DFT results

Within PBE, a 2D form of HfGe3Se6S2 is found to have a near-Fermi-level density of states (DOS, window half-width ≈ 0.2 eV) of 0.259 states/eV per atom. rhombohedral ordered Hf0.5Zr0.5Se2 (space group No. 166) was studied in PBE, where its near-Fermi-level density of states (DOS, window half-width ≈ 0.2 eV) equals 0.335 states/eV per atom. tetragonal Th2BiN2 (space group No. 139) (P = 1 GPa) was studied in r2SCAN, where its near-Fermi-level density of states (DOS, window half-width ≈ 0.2 eV) equals 0.162 states/eV per atom. trigonal ZrPt2Se6 (space group No. 164) was studied in rev-vdW-DF2, where its near-Fermi-level density of states (DOS, window half-width ≈ 0.2 eV) equals 0.157 states/eV per atom. Within PBEsol, trigonal ReMoSSe3 (space group No. 156) is found to have a near-Fermi-level density of states (DOS, window half-width ≈ 0.2 eV) of 0.554 states/eV per atom and a highest spin moment of any atom of 0.000 μB. A 2D form of Sc4COCl4 was studied in PBE, where its near-Fermi-level density of states (DOS, window half-width ≈ 0.2 eV) equals 0.302 states/eV per atom. ZrCo2 (space group Fd-3m) (+1% biaxial strain in the (001) plane) was studied in r2SCAN, where its near-Fermi-level density of states (DOS, window half-width ≈ 0.2 eV) equals 1.231 states/eV per atom, its elastic strain energy equals 2.530 meV per atom and its average in-plane stress (σxx + σyy)/2 (tensile > 0) equals 2.908 GPa. Within PBEsol, rhombohedral BiAlPAs (space group No. 160) (at the lattice parameters of InAlPAs) is found to have a near-Fermi-level density of states (DOS, window half-width ≈ 0.2 eV) of 0.311 states/eV per atom. monoclinic Pt2AuAg (space group No. 10) (biaxial ε∥ = -0.75%, (001) plane) was studied in PBE, where its near-Fermi-level density of states (DOS, window half-width ≈ 0.2 eV) equals 0.500 states/eV per atom, its elastic strain energy equals 1.842 meV per atom and its average in-plane stress (σxx + σyy)/2 (tensile > 0) equals -2.503 GPa. NaNbO2 (space group P3m1) was studied in PW91, where its near-Fermi-level density of states (DOS, window half-width ≈ 0.2 eV) equals 0.515 states/eV per atom. monoclinic Ni3PdSi4 (space group No. 6) (uniaxial strain ε = +1.2% along [010]) was studied in PBEsol, where its near-Fermi-level density of states (DOS, window half-width ≈ 0.2 eV) equals 0.277 states/eV per atom, its elastic strain energy equals 0.512 meV per atom and its uniaxial stress σ (positive in tension) equals 1.419 GPa. Within PW91, rhombohedral AgAl (space group No. 166) (uniaxial strain ε = -3% along [1-100]) is found to have a near-Fermi-level density of states (DOS, window half-width ≈ 0.2 eV) of 0.327 states/eV per atom. Within PBEsol, trigonal HfZr2CN2 (space group No. 156) (uniaxial strain ε = +1.2% along [0001]) is found to have a near-Fermi-level density of states (DOS, window half-width ≈ 0.2 eV) of 0.284 states/eV per atom, an elastic strain energy of 1.992 meV per atom and a uniaxial stress σ (positive in tension) of 4.455 GPa. Within optB88-vdW, orthorhombic FeCoPtNi (space group No. 47) (biaxially strained by +1.6% in the (010) plane, cell otherwise fixed) is found to have a near-Fermi-level density of states (DOS, window half-width ≈ 0.2 eV) of 0.765 states/eV per atom, an average Fermi velocity of 3.497 10⁵ m/s, a spin polarization near EF of -53.86 %, a highest spin moment of any atom of 2.970 μB, an elastic strain energy of 8.425 meV per atom and an average in-plane stress (σxx + σyy)/2 (tensile > 0) of 6.837 GPa. Ge2C (space group P-3m1) was studied in GFN1-xTB (tight binding), where its near-Fermi-level density of states (DOS, window half-width ≈ 0.2 eV) equals 0.507 states/eV per atom. trigonal HfMoS2Te2 (space group No. 156) (biaxial ε∥ = -1.6%, (0001) plane) was studied in SCAN, where its near-Fermi-level density of states (DOS, window half-width ≈ 0.2 eV) equals 0.375 states/eV per atom.